Relaxed structures from a DFT study of Mn substituting for Si at the Σ5 (210)[001] symmetric tilt grain boundary in fluorite NiSi2

They can include metastable forms and reference structures, such as a clean host or a free molecule. Learned potentials proposed many of the starting structures, and made any amorphous part.

A slab (MnNi84Si167, net moment 3.3 μB), relaxed in r2SCAN with the first 42 atoms held:
252
Lattice="10.7722 0 0 5.3861 12.0437 0 0 0 38.74" pbc="T T F"
Si 4.012 5.509 17.195
Si 6.872 5.541 17.186
Si 9.374 5.605 17.165
Si 12.158 5.59 17.237
Si 12.091 11.531 17.195
Si 6.681 11.626 17.165
Si 9.465 11.612 17.237
Si 14.951 11.562 17.186
Ni 5.518 3.776 17.561
Ni 10.69 3.77 17.592
Ni 7.997 9.792 17.592
Ni 13.597 9.798 17.561
Si 9.658 1.778 18.172
Si 6.965 7.8 18.172
Si 6.601 1.78 18.279
Si 3.908 7.803 18.279
Si 2.777 2.06 18.673
Si 10.856 8.082 18.673
Si 12.164 4.05 19.293
Si 4.039 4.059 19.288
Ni 2.717 5.968 19.281
Si 9.471 10.072 19.293
Si 12.118 10.081 19.288
Ni 10.796 11.989 19.281
Si 9.286 4.133 19.361
Si 6.593 10.155 19.361
Si 6.804 3.947 19.474
Si 14.883 9.969 19.474
Ni 10.624 0.05 19.753
Ni 7.931 6.073 19.753
Si 1.223 1.742 20.458
Si 4.324 1.721 20.476
Ni 6.716 1.801 20.549
Si 9.167 1.834 20.487
Si 12.403 7.743 20.476
Ni 4.023 7.823 20.549
Si 9.302 7.764 20.458
Si 6.474 7.856 20.487
Ni 10.736 3.636 21.116
Ni 8.043 9.658 21.116
Ni 5.267 3.76 21.173
Ni 13.346 9.782 21.173
Si 9.517 1.739 6.508
Si 6.827 7.762 6.509
Si 1.12 2.018 6.764
Si 9.204 8.036 6.761
Ni 8.139 5.953 7.137
Ni 5.445 11.976 7.137
Si 9.699 4.136 7.478
Si 6.623 4.196 7.548
Si 7.004 10.159 7.479
Si 14.704 10.218 7.549
Si 4.1 4.178 7.63
Si 12.18 10.2 7.629
Ni 12.174 4.111 7.699
Ni 9.477 10.13 7.697
Ni 8.036 2.371 8.143
Ni 5.344 8.393 8.143
Ni 2.887 2.254 8.203
Ni 10.967 8.276 8.202
Si 4.14 0.369 8.549
Si 12.219 6.392 8.55
Si 6.697 0.51 8.588
Si 4.004 6.533 8.589
Si 1.442 0.542 8.798
Si 9.408 0.558 8.765
Si 6.716 6.579 8.765
Si 9.521 6.564 8.798
Ni 5.393 4.84 9.513
Ni 10.762 4.782 9.516
Ni 8.069 10.804 9.516
Ni 13.473 10.861 9.513
Si 1.409 3.007 9.841
Si 9.488 9.028 9.841
Si 6.737 3.007 9.899
Si 9.412 2.984 9.894
Si 4.045 9.029 9.899
Si 6.719 9.006 9.894
Si 4.094 2.991 9.952
Si 12.173 9.014 9.952
Ni 5.423 1.168 10.507
Ni 13.502 7.191 10.507
Ni 10.792 1.211 10.558
Ni 8.099 7.232 10.558
Si 4.044 5.434 11.185
Si 6.761 5.443 11.184
Si 9.428 5.427 11.175
Si 12.161 5.429 11.155
Si 6.735 11.449 11.175
Si 9.468 11.451 11.155
Si 12.123 11.456 11.184
Si 14.84 11.464 11.184
Ni 8.085 3.612 11.747
Ni 5.392 9.634 11.747
Ni 2.723 3.621 11.785
Ni 10.802 9.643 11.784
Si 1.362 1.84 12.322
Si 4.072 1.803 12.291
Si 6.748 1.801 12.296
Si 9.443 1.827 12.323
Si 4.055 7.823 12.296
Si 6.75 7.849 12.322
Si 12.151 7.825 12.291
Si 9.441 7.862 12.322
Ni 2.72 0.043 12.957
Ni 8.092 0.036 12.978
Ni 5.399 6.058 12.978
Ni 10.799 6.064 12.957
Si 6.737 4.249 13.523
Si 9.454 4.261 13.517
Si 6.761 10.283 13.517
Si 14.816 10.271 13.523
Si 4.058 4.248 13.581
Si 12.137 4.256 13.565
Si 9.443 10.277 13.565
Si 12.137 10.269 13.581
Ni 5.41 2.419 14.076
Ni 10.777 2.452 14.103
Ni 13.489 8.441 14.076
Ni 8.084 8.473 14.102
Si 1.378 0.691 14.747
Si 9.43 0.666 14.745
Si 6.737 6.688 14.745
Si 9.457 6.713 14.747
Si 6.757 0.647 14.756
Si 4.04 0.672 14.778
Si 4.064 6.668 14.756
Si 12.119 6.694 14.778
Ni 8.098 4.904 15.271
Ni 5.404 10.926 15.271
Ni 2.703 4.897 15.369
Ni 10.781 10.919 15.369
Si 4.08 3.054 15.94
Si 6.773 3.056 15.856
Si 9.422 3.098 15.859
Si 4.08 9.078 15.856
Si 6.729 9.12 15.859
Si 12.159 9.075 15.94
Si 12.105 3.088 15.955
Si 9.412 9.11 15.955
Ni 2.688 1.306 16.555
Ni 8.096 1.273 16.565
Ni 5.403 7.295 16.566
Ni 10.767 7.327 16.555
Si 12.159 5.447 21.507
Si 4 5.647 21.484
Si 9.462 11.472 21.501
Si 12.081 11.673 21.48
Si 9.382 5.471 21.587
Si 6.691 11.494 21.581
Si 6.713 5.464 21.668
Si 14.788 11.488 21.662
Ni 2.716 1.215 22.192
Ni 10.798 7.235 22.196
Ni 8.158 1.232 22.428
Ni 5.461 7.248 22.428
Si 1.356 3.01 22.841
Si 6.72 3.007 22.785
Si 9.436 9.032 22.836
Si 14.799 9.026 22.786
Si 4.017 3.031 22.877
Si 9.462 3.03 22.935
Si 6.766 9.048 22.926
Si 12.097 9.051 22.878
Ni 10.752 10.893 23.347
Ni 2.675 4.862 23.363
Ni 5.411 10.858 23.433
Ni 8.103 4.836 23.452
Si 1.387 0.601 24.01
Si 4.036 0.621 24.002
Si 9.475 6.618 24.018
Si 12.12 6.635 24.008
Si 6.735 0.589 24.077
Si 9.47 0.591 24.112
Si 4.044 6.605 24.084
Si 6.771 6.612 24.116
Ni 5.384 2.393 24.644
Ni 10.851 2.393 24.691
Ni 8.157 8.412 24.678
Ni 13.467 8.409 24.656
Si 4.046 4.213 25.205
Si 6.731 4.178 25.236
Si 9.461 4.189 25.247
Si 12.168 4.217 25.225
Si 6.772 10.222 25.224
Si 12.121 10.235 25.179
Si 14.815 10.205 25.214
Si 9.458 10.253 25.194
Ni 10.815 6.002 25.801
Ni 8.106 12.036 25.788
Ni 5.384 5.975 25.894
Ni 13.465 11.989 25.876
Si 9.439 1.751 26.441
Si 6.759 7.776 26.433
Si 1.387 1.761 26.472
Si 4.074 1.769 26.452
Si 6.726 1.765 26.457
Si 4.033 7.784 26.477
Si 9.471 7.773 26.452
Si 12.154 7.791 26.458
Ni 8.087 3.534 27.009
Ni 2.751 3.582 27.021
Ni 5.411 9.578 26.976
Ni 10.8 9.612 26.962
Si 9.42 5.361 27.573
Si 12.165 5.383 27.601
Si 6.732 11.404 27.578
Si 9.453 11.406 27.577
Si 6.747 5.321 27.687
Si 4.064 5.379 27.731
Si 14.805 11.35 27.686
Si 12.145 11.371 27.687
Ni 5.409 1.135 28.232
Ni 10.764 1.101 28.183
Ni 8.101 7.128 28.171
Ni 13.47 7.192 28.269
Si 1.319 2.915 28.791
Si 6.786 8.926 28.809
Si 9.422 8.948 28.787
Si 4.152 9.02 28.848
Si 12.04 8.977 28.824
Si 4.039 2.916 28.899
Si 6.771 2.931 28.942
Si 9.433 2.891 28.859
Ni 10.765 4.723 29.223
Ni 8.088 10.757 29.222
Ni 5.415 4.691 29.426
Ni 13.457 10.726 29.443
Si 3.961 0.482 29.993
Si 12.003 6.467 30.003
Si 6.797 0.499 30.052
Si 9.485 0.49 30.096
Si 6.824 6.492 30.075
Si 1.211 0.353 30.222
Si 9.32 6.387 30.207
Si 4.196 6.462 30.185
Ni 2.541 2.225 30.54
Ni 5.538 8.312 30.516
Ni 8.162 2.305 30.63
Ni 10.653 8.271 30.555
Mn 13.631 8.42 30.805
Si 9.56 4.086 31.191
Si 11.994 4.057 31.183
Si 6.883 10.077 31.185
Si 9.335 10.135 31.177
Si 4.002 3.983 31.259
Si 11.996 10.124 31.374
Ni 2.6 5.817 31.64
Ni 10.726 11.967 31.661
Si 6.47 1.92 32.078
Si 4.069 1.752 32.277
Si 11.952 7.487 32.341

A slab (MnNi84Si167), relaxed in r2SCAN with the first 42 atoms held:
252
Lattice="10.7722 0 0 5.3861 12.0437 0 0 0 38.74" pbc="T T F"
Si 4.012 5.509 17.195
Si 6.872 5.541 17.186
Si 9.374 5.605 17.165
Si 12.158 5.59 17.237
Si 12.091 11.531 17.195
Si 6.681 11.626 17.165
Si 9.465 11.612 17.237
Si 14.951 11.562 17.186
Ni 5.518 3.776 17.561
Ni 10.69 3.77 17.592
Ni 7.997 9.792 17.592
Ni 13.597 9.798 17.561
Si 9.658 1.778 18.172
Si 6.965 7.8 18.172
Si 6.601 1.78 18.279
Si 3.908 7.803 18.279
Si 2.777 2.06 18.673
Si 10.856 8.082 18.673
Si 12.164 4.05 19.293
Si 4.039 4.059 19.288
Ni 2.717 5.968 19.281
Si 9.471 10.072 19.293
Si 12.118 10.081 19.288
Ni 10.796 11.989 19.281
Si 9.286 4.133 19.361
Si 6.593 10.155 19.361
Si 6.804 3.947 19.474
Si 14.883 9.969 19.474
Ni 10.624 0.05 19.753
Ni 7.931 6.073 19.753
Si 1.223 1.742 20.458
Si 4.324 1.721 20.476
Ni 6.716 1.801 20.549
Si 9.167 1.834 20.487
Si 12.403 7.743 20.476
Ni 4.023 7.823 20.549
Si 9.302 7.764 20.458
Si 6.474 7.856 20.487
Ni 10.736 3.636 21.116
Ni 8.043 9.658 21.116
Ni 5.267 3.76 21.173
Ni 13.346 9.782 21.173
Si 9.521 1.742 6.509
Si 6.825 7.763 6.508
Si 1.125 2.017 6.762
Si 9.2 8.043 6.764
Ni 8.139 5.956 7.136
Ni 5.447 11.976 7.136
Si 9.698 4.138 7.479
Si 6.625 4.197 7.548
Si 7.007 10.158 7.478
Si 14.703 10.219 7.548
Si 4.1 4.179 7.63
Si 12.178 10.201 7.63
Ni 12.177 4.111 7.7
Ni 9.488 10.136 7.701
Ni 8.038 2.372 8.142
Ni 5.344 8.393 8.142
Ni 2.889 2.253 8.202
Ni 10.967 8.275 8.203
Si 12.22 6.391 8.55
Si 4.142 0.37 8.55
Si 6.699 0.513 8.59
Si 4.005 6.534 8.589
Si 1.442 0.542 8.798
Si 9.41 0.558 8.764
Si 6.716 6.58 8.765
Si 9.521 6.564 8.798
Ni 5.395 4.84 9.513
Ni 10.763 4.782 9.515
Ni 8.07 10.804 9.515
Ni 13.474 10.862 9.513
Si 1.41 3.007 9.841
Si 9.49 9.029 9.841
Si 6.739 3.008 9.899
Si 9.413 2.985 9.895
Si 4.045 9.03 9.899
Si 6.719 9.007 9.894
Si 4.095 2.992 9.951
Si 12.174 9.014 9.951
Ni 5.424 1.169 10.507
Ni 13.503 7.191 10.507
Ni 10.793 1.211 10.558
Ni 8.1 7.233 10.558
Si 4.045 5.435 11.185
Si 6.761 5.443 11.185
Si 9.429 5.427 11.175
Si 12.161 5.43 11.155
Si 6.736 11.449 11.174
Si 9.468 11.452 11.154
Si 12.124 11.457 11.185
Si 14.841 11.465 11.185
Ni 8.086 3.613 11.747
Ni 5.393 9.635 11.747
Ni 2.724 3.622 11.784
Ni 10.803 9.644 11.784
Si 1.363 1.84 12.322
Si 4.073 1.803 12.291
Si 6.748 1.801 12.296
Si 9.444 1.827 12.323
Si 4.055 7.823 12.296
Si 6.75 7.849 12.322
Si 12.152 7.825 12.291
Si 9.442 7.862 12.322
Ni 2.72 0.043 12.957
Ni 8.093 0.037 12.978
Ni 5.4 6.059 12.978
Ni 10.8 6.065 12.957
Si 6.738 4.249 13.523
Si 9.455 4.261 13.517
Si 6.762 10.283 13.517
Si 14.817 10.271 13.523
Si 4.058 4.248 13.581
Si 12.137 4.256 13.565
Si 9.444 10.278 13.565
Si 12.137 10.27 13.581
Ni 5.41 2.42 14.076
Ni 10.777 2.453 14.103
Ni 13.489 8.441 14.076
Ni 8.084 8.474 14.102
Si 1.379 0.692 14.747
Si 9.43 0.667 14.745
Si 6.737 6.688 14.745
Si 9.458 6.713 14.747
Si 6.757 0.647 14.756
Si 4.04 0.673 14.778
Si 4.064 6.669 14.756
Si 12.119 6.695 14.778
Ni 8.098 4.905 15.271
Ni 5.405 10.927 15.271
Ni 2.702 4.898 15.369
Ni 10.781 10.92 15.369
Si 4.08 3.054 15.94
Si 6.773 3.057 15.857
Si 9.422 3.098 15.859
Si 4.08 9.079 15.857
Si 6.729 9.12 15.859
Si 12.159 9.076 15.94
Si 12.106 3.088 15.955
Si 9.413 9.11 15.955
Ni 2.688 1.306 16.555
Ni 8.096 1.274 16.566
Ni 5.403 7.295 16.565
Ni 10.767 7.327 16.555
Si 12.16 5.447 21.507
Si 4.001 5.647 21.485
Si 9.461 11.474 21.506
Si 12.083 11.67 21.486
Si 9.381 5.47 21.583
Si 6.69 11.494 21.586
Si 6.712 5.463 21.666
Si 14.791 11.485 21.663
Ni 2.717 1.219 22.195
Ni 10.796 7.233 22.191
Ni 8.159 1.228 22.424
Ni 5.465 7.248 22.425
Si 1.357 3.011 22.842
Si 6.724 3.006 22.783
Si 9.443 9.034 22.833
Si 14.801 9.026 22.78
Si 4.019 3.034 22.88
Si 9.462 3.028 22.933
Si 6.769 9.048 22.934
Si 12.082 9.06 22.863
Ni 8.103 4.832 23.439
Ni 2.671 4.868 23.375
Ni 5.408 10.856 23.441
Ni 10.749 10.894 23.362
Si 1.387 0.598 24.012
Si 4.037 0.623 24.006
Si 9.469 6.616 24.014
Si 12.106 6.641 24.008
Si 6.738 0.593 24.077
Si 9.469 0.593 24.113
Si 4.044 6.618 24.085
Si 6.782 6.616 24.116
Ni 5.397 2.394 24.643
Ni 13.444 8.424 24.626
Ni 10.849 2.39 24.688
Ni 8.176 8.415 24.675
Si 4.061 4.212 25.198
Si 6.748 4.188 25.249
Si 9.461 4.198 25.238
Si 12.148 4.225 25.221
Si 6.769 10.207 25.239
Si 9.466 10.246 25.218
Si 12.116 10.241 25.196
Si 14.811 10.204 25.225
Ni 10.788 6.019 25.804
Ni 8.103 12.024 25.785
Ni 5.403 5.966 25.863
Ni 13.463 12.001 25.876
Si 4.073 1.759 26.434
Si 9.45 1.751 26.448
Si 3.999 7.824 26.397
Si 6.812 7.8 26.424
Si 12.134 7.81 26.444
Si 1.38 1.741 26.468
Si 6.74 1.785 26.462
Si 9.446 7.786 26.497
Ni 2.743 3.548 26.981
Ni 8.122 3.547 27.001
Ni 5.404 9.591 26.988
Ni 10.806 9.611 27.011
Si 3.991 5.336 27.642
Si 9.41 5.399 27.619
Si 12.185 5.387 27.556
Si 6.726 11.391 27.59
Si 9.461 11.429 27.583
Si 6.789 5.311 27.748
Si 12.135 11.398 27.687
Si 14.823 11.363 27.682
Ni 10.776 1.111 28.199
Ni 5.402 1.18 28.23
Mn 5.346 7.215 28.187
Ni 8.091 7.155 28.25
Ni 13.453 7.202 28.225
Si 1.343 2.912 28.801
Si 9.389 8.987 28.823
Si 4.002 2.926 28.898
Si 9.464 2.934 28.851
Si 6.743 3.013 28.924
Si 12.121 8.998 28.89
Si 14.779 9.048 28.946
Si 6.793 8.974 28.958
Ni 10.851 4.735 29.186
Ni 8.101 10.832 29.229
Ni 5.284 4.729 29.374
Ni 13.47 10.809 29.437
Si 3.989 0.518 30.019
Si 6.82 0.576 30.034
Si 12.027 6.545 29.984
Si 9.47 0.555 30.104
Si 9.412 6.42 30.085
Si 4.141 6.583 30.121
Si 1.203 0.406 30.265
Ni 2.549 2.252 30.58
Ni 8.152 2.409 30.61
Ni 10.67 8.334 30.555
Ni 5.346 8.527 30.642
Si 9.555 4.206 31.134
Si 3.95 4.058 31.24
Si 12.011 4.143 31.171
Si 6.875 10.195 31.202
Si 9.328 10.173 31.179
Si 12.123 10.058 31.272
Ni 13.406 5.968 31.643
Ni 10.791 11.96 31.648
Si 14.376 8.138 31.983
Si 6.506 1.939 32.074
Si 4.125 1.806 32.262
Si 12.072 7.754 32.34

A slab (MnNi84Si167, net moment 4.3 μB), relaxed in r2SCAN with the first 42 atoms held:
252
Lattice="10.7722 0 0 5.3861 12.0437 0 0 0 38.74" pbc="T T F"
Si 4.012 5.509 17.195
Si 6.872 5.541 17.186
Si 9.374 5.605 17.165
Si 12.158 5.59 17.237
Si 12.091 11.531 17.195
Si 6.681 11.626 17.165
Si 9.465 11.612 17.237
Si 14.951 11.562 17.186
Ni 5.518 3.776 17.561
Ni 10.69 3.77 17.592
Ni 7.997 9.792 17.592
Ni 13.597 9.798 17.561
Si 9.658 1.778 18.172
Si 6.965 7.8 18.172
Si 6.601 1.78 18.279
Si 3.908 7.803 18.279
Si 2.777 2.06 18.673
Si 10.856 8.082 18.673
Si 12.164 4.05 19.293
Si 4.039 4.059 19.288
Ni 2.717 5.968 19.281
Si 9.471 10.072 19.293
Si 12.118 10.081 19.288
Ni 10.796 11.989 19.281
Si 9.286 4.133 19.361
Si 6.593 10.155 19.361
Si 6.804 3.947 19.474
Si 14.883 9.969 19.474
Ni 10.624 0.05 19.753
Ni 7.931 6.073 19.753
Si 1.223 1.742 20.458
Si 4.324 1.721 20.476
Ni 6.716 1.801 20.549
Si 9.167 1.834 20.487
Si 12.403 7.743 20.476
Ni 4.023 7.823 20.549
Si 9.302 7.764 20.458
Si 6.474 7.856 20.487
Ni 10.736 3.636 21.116
Ni 8.043 9.658 21.116
Ni 5.267 3.76 21.173
Ni 13.346 9.782 21.173
Si 9.474 1.64 6.481
Si 6.703 7.871 6.471
Si 9.108 8.142 6.806
Si 11.734 2.261 6.858
Ni 7.988 6.135 7.103
Ni 5.442 11.979 7.137
Mn 9.684 4.092 7.329
Si 6.69 4.243 7.543
Si 7.007 10.182 7.47
Si 4.171 4.127 7.619
Si 14.68 10.247 7.57
Ni 9.535 10.192 7.72
Si 12.153 10.221 7.653
Ni 12.494 4.269 7.777
Ni 2.886 2.23 8.182
Ni 7.994 2.332 8.151
Ni 10.945 8.303 8.21
Ni 5.268 8.429 8.17
Si 4.133 0.378 8.572
Si 6.667 0.516 8.607
Si 12.192 6.444 8.579
Si 3.978 6.522 8.607
Si 9.523 6.503 8.688
Si 1.434 0.553 8.78
Si 9.409 0.575 8.775
Si 6.648 6.64 8.776
Ni 5.396 4.847 9.505
Ni 10.801 4.785 9.487
Ni 8.06 10.804 9.519
Ni 13.457 10.884 9.527
Si 1.418 3.011 9.828
Si 9.482 9.034 9.845
Si 4.087 2.993 9.943
Si 6.738 3.012 9.899
Si 9.422 2.989 9.871
Si 6.703 9.013 9.89
Si 14.789 9.058 9.937
Si 12.166 9.025 9.96
Ni 5.401 1.18 10.53
Ni 8.11 7.232 10.525
Ni 13.496 7.204 10.525
Ni 10.805 1.204 10.566
Si 9.439 5.427 11.135
Si 4.039 5.438 11.178
Si 6.775 5.446 11.166
Si 12.152 5.441 11.158
Si 6.738 11.451 11.181
Si 9.453 11.453 11.164
Si 12.11 11.473 11.196
Si 14.845 11.466 11.192
Ni 8.09 3.619 11.745
Ni 2.715 3.628 11.781
Ni 5.4 9.635 11.762
Ni 10.799 9.65 11.788
Si 1.364 1.842 12.327
Si 4.061 1.811 12.306
Si 6.747 1.811 12.3
Si 9.449 1.839 12.312
Si 4.059 7.825 12.303
Si 6.759 7.845 12.31
Si 12.143 7.829 12.302
Si 9.435 7.861 12.307
Ni 2.718 0.045 12.971
Ni 8.097 0.046 12.978
Ni 5.407 6.055 12.966
Ni 10.787 6.069 12.955
Si 6.743 4.248 13.52
Si 9.449 4.267 13.513
Si 6.762 10.286 13.525
Si 14.817 10.276 13.528
Si 4.058 4.25 13.573
Si 12.131 4.264 13.563
Si 9.441 10.279 13.569
Si 12.137 10.277 13.58
Ni 5.41 2.424 14.082
Ni 10.776 2.459 14.102
Ni 13.489 8.445 14.078
Ni 8.084 8.473 14.098
Si 9.432 0.672 14.744
Si 4.067 6.67 14.749
Si 6.736 6.688 14.74
Si 9.455 6.714 14.747
Si 1.374 0.696 14.75
Si 4.041 0.675 14.782
Si 6.757 0.65 14.756
Si 12.115 6.697 14.775
Ni 8.096 4.906 15.275
Ni 5.403 10.929 15.278
Ni 2.704 4.902 15.364
Ni 10.784 10.92 15.37
Si 4.078 3.058 15.94
Si 6.774 3.058 15.857
Si 9.42 3.102 15.858
Si 4.079 9.079 15.857
Si 6.728 9.12 15.857
Si 12.159 9.076 15.942
Si 12.106 3.093 15.953
Si 9.412 9.109 15.954
Ni 2.687 1.308 16.556
Ni 8.096 1.274 16.566
Ni 5.403 7.296 16.563
Ni 10.768 7.327 16.555
Si 12.157 5.449 21.507
Si 4.002 5.647 21.487
Si 9.464 11.471 21.507
Si 12.081 11.669 21.487
Si 9.383 5.471 21.585
Si 6.69 11.493 21.585
Si 6.712 5.463 21.666
Si 14.791 11.485 21.666
Ni 2.716 1.215 22.196
Ni 10.795 7.237 22.196
Ni 8.157 1.229 22.425
Ni 5.464 7.25 22.425
Si 1.355 3.011 22.842
Si 6.722 3.005 22.782
Si 9.435 9.033 22.842
Si 14.801 9.026 22.782
Si 4.016 3.032 22.876
Si 9.463 3.026 22.933
Si 6.77 9.048 22.933
Si 12.095 9.054 22.876
Ni 8.104 4.831 23.442
Ni 2.672 4.867 23.364
Ni 5.411 10.853 23.442
Ni 10.751 10.889 23.364
Si 1.389 0.596 24.016
Si 4.038 0.619 24.006
Si 9.468 6.617 24.016
Si 12.117 6.641 24.006
Si 6.736 0.591 24.078
Si 9.473 0.591 24.109
Si 4.043 6.612 24.078
Si 6.78 6.613 24.109
Ni 5.387 2.394 24.643
Ni 13.466 8.416 24.643
Ni 10.85 2.388 24.69
Ni 8.157 8.41 24.69
Si 4.048 4.213 25.195
Si 6.739 4.181 25.232
Si 9.46 4.191 25.241
Si 12.16 4.218 25.22
Si 6.767 10.213 25.241
Si 9.467 10.241 25.22
Si 12.127 10.234 25.195
Si 14.818 10.202 25.232
Ni 10.803 6.004 25.789
Ni 8.11 12.026 25.79
Ni 5.392 5.978 25.869
Ni 13.472 12 25.869
Si 4.072 1.769 26.445
Si 12.151 7.79 26.445
Si 1.394 1.757 26.468
Si 6.737 1.776 26.458
Si 9.443 1.756 26.451
Si 4.043 7.798 26.458
Si 6.75 7.777 26.451
Si 9.474 7.778 26.468
Ni 2.746 3.576 27.003
Ni 8.096 3.55 27.009
Ni 5.403 9.572 27.009
Ni 10.825 9.598 27.003
Si 9.423 5.38 27.587
Si 12.162 5.386 27.581
Si 6.73 11.402 27.587
Si 9.469 11.407 27.581
Si 6.748 5.339 27.677
Si 4.068 5.362 27.678
Si 12.148 11.384 27.678
Si 14.827 11.361 27.677
Ni 10.784 1.12 28.191
Ni 5.409 1.158 28.22
Ni 8.091 7.141 28.191
Ni 13.488 7.18 28.22
Si 1.336 2.936 28.802
Si 9.416 8.957 28.802
Si 4.051 2.943 28.889
Si 9.451 2.912 28.852
Si 6.758 8.934 28.852
Si 12.13 8.965 28.889
Si 6.77 2.966 28.96
Si 4.077 8.988 28.96
Ni 10.787 4.751 29.221
Ni 8.094 10.773 29.221
Ni 5.402 4.741 29.411
Ni 13.481 10.763 29.411
Si 3.984 0.489 29.995
Si 6.825 0.529 30.021
Si 12.063 6.511 29.995
Si 4.132 6.551 30.021
Si 9.498 0.49 30.105
Si 6.805 6.512 30.104
Si 1.238 0.382 30.211
Si 9.317 6.403 30.211
Ni 2.581 2.252 30.549
Ni 10.66 8.274 30.549
Ni 8.193 2.322 30.626
Ni 5.5 8.344 30.626
Si 9.596 4.099 31.179
Si 12.042 4.114 31.16
Si 6.903 10.121 31.179
Si 9.35 10.136 31.16
Si 4.047 4.039 31.254
Si 12.126 10.061 31.254
Ni 2.7 5.903 31.626
Ni 10.779 11.925 31.626
Si 6.526 1.874 32.072
Si 3.834 7.894 32.073
Si 4.154 1.773 32.236
Si 12.234 7.795 32.236
